Calculated properties

Q: What does DFT-HSE06 give for V_O with added Cl near the a-HfO2/a-SiO2 interface (5.5 Å into the amorphous HfO2 from interface 1) (remark: one site in one model; shallow levels aren't counted; includes a wider rearrangement of the stack; its depth differs with its charge)?
A: The stable charge state at the a-HfO2 VBM is 3 e and the equilibrium charge state at EF = EC in a-HfO2 is -1 e.